Calculated properties

| Crystal | Space group | Case | Functional | Remark | Result |
|---|---|---|---|---|---|
| Ga4RhRu2Sc | No. 166 | substitutional Si on the Ga site (next to 6 Ga, 3 Rh, 4 Ru and 1 Sc), site fraction 1/16 | r²SCAN | - | substitutional energy -0.15 eV |
| ScLaP2 | - | (11-20)-oriented film, ca. 12 Å thick, in the ordered crystal's own setting | GGA-PBEsol | - | lattice parameter a 6.853 Å; unit-cell parameter b 6.896 Å; mean nearest-neighbor separation 2.670 Å; height difference Δz between the highest and lowest atoms 10.03 Å |
| TaZr3Y3N8 | No. 166 | - | r²SCAN+rVV10+SOC | - | DOS within ~0.4 eV of E_F 0.175 states/eV per atom |
| AgMgCl3 | No. 148 | - | SOGGA | doubtful: it includes the strain energy of another functional's geometry | formation energy from the elements -1.25 eV per atom |
| Al5In2AsSb6 | No. 44 | neutral O at an interstitial site, pure-element reservoirs, 28-atom supercell | DFT-LDA | doubtful: it includes the strain energy of another functional's geometry | energy of formation -2.52 eV |
| Cd3SSe2 | No. 156 | neutral vacant Se site (site 1 of 4), periodic cell with 36 atoms | HSE06@PBE | - | computed maximum gap around the Fermi energy 1.677 eV; computed energy gap between occupied and unoccupied states 1.677 eV |
| Sc5GeSe2S3 | No. 12 | - | HSE | - | V/N 20.6 Å^3/atom |
| NaTl2BiI6 | R3 | Se substituting for I (site 1 of 2), 1 in 18 | EV93 | - | net spin magnetic moment per cell 1.002 Bohr magnetons; maximum local spin moment 0.285 Bohr magnetons |